Simulation summary

Task: estimate the r2SCAN on HSE06 geometries result for N on O's site next to N on O's site in wurtzite ZnO (P63mc) (charge -1, spin 1/2, about Cs symmetry, nucleus: Zn with 1 N at 1.93 Å and 3 O at 2.00 to 2.02 Å, 1.93 Å from the atom with the most spin).
Answer: quadrupole coupling eQVzz/h of ⁶⁷Zn -18.5 MHz and net spin on the atom (in its Voronoi cell) 0.005 electrons

Q: What does PBEsol on HSE06 geometries give for N on O's site next to Zn on Ga's site in InGaZnO4 (P2/m) (Ga and Zn ordered in rows, charge +1, spin 1/2, on the O site with 2 Ga and 2 Zn at a mean 1.99 Å, about Cs symmetry, nucleus: Zn with 4 O at 1.91 to 2.01 Å, part of the defect, 3.16 Å from the atom with the most spin) (remark: this charge is never the stable one)?
A: The quadrupole coupling eQVzz/h of ⁶⁷Zn is 9.87 MHz and the net spin on the atom (in its Voronoi cell) is 0.000 electrons.